Computed values

Formula	System	Method	Remark	Result
a bilayer of BiTeCl (Cl-Bi-Te from the bottom) on BiTeCl (Te-Bi-Cl from the bottom) with its upper layer shifted 5/12 of the cell's long diagonal from AbC CbA stacking	sites lettered from the bottom, anions in capitals, AbC AcB is at 1/3	r2SCAN+rVV10	not checked against measurements	total energy minus that of the AbC AcB-stacked structure 15.49 meV per unit cell; interlayer gap Δz between the interfacial atomic planes 2.796 Å; potential step (top vacuum minus bottom vacuum) -36.2 mV
PtSSe stacked AbC BaC on a HfS2 layer, its Se side down and S side up (Se-Pt-S)	stacking listed bottom to top, anions in uppercase, layers strained to a common in-plane lattice constant	optB86b-vdW	not checked against measurements; sensitive to the choice of valence shells	total energy minus that of the AbC AcB-stacked structure 17.05 meV per unit cell; interlayer gap Δz between the interfacial atomic planes 3.107 Å